DFT results

## NaSr2AlP3 (C2/m)
HSE results
theoretical VBM–CBM gap: 0.98 eV

## Ti₃Tl (#139)
r²SCAN results
heat of formation: -0.06 eV/atom

## Ni(NH3)2C2O4 (C2/m)
r²SCAN+rVV10 results
compression modulus: 28 GPa

## ordered Hf₀.₂₅Ti₀.₇₅N (#166)
r²SCAN results
shear modulus μ: 189 GPa
elastic modulus (E): 464 GPa

## MnSiB (P21/m)
the RPA on formation and cohesion (on r²SCAN's orbitals) results
atomisation energy per atom within the random phase approximation (RPA): 4.43 eV/atom

## ZrCoGa (#189)
r²SCAN results
V/N: 15.5 A^3/atom

## antifluorite Mg₂Ge (#225)
r²SCAN results
V/N: 21.4 A^3/atom

## chalcopyrite MgGeAs₂
an optimally tuned hybrid (PBE-based) results
tuned short-range Fock exchange fraction α: 26.5 %
second central moment of the Wannier function used in the tuning procedure: 3.26 Å²

## Al₂IrO₆ (#150)
r²SCAN results
heat of formation: -2.10 eV/atom

## Ni₂MnGa (#139)
r²SCAN results
V/N: 12.0 A^3/atom

## NiSO₄ (#63)
derived from the RPA on the spins' coupling (on r²SCAN+U's orbitals) results
RPA stabilization energy of the lowest antiferro- or ferrimagnetic order over FM: 7 meV per magnetic atom

## ordered ScTe₀.₅Se₀.₅ (#160)
r²SCAN results
calculated density: 5.42 g/cc
signed distance to the hull of all other phases (positive above): 44 meV per atom
electronic DOS g(EF): 0.12 per eV per atom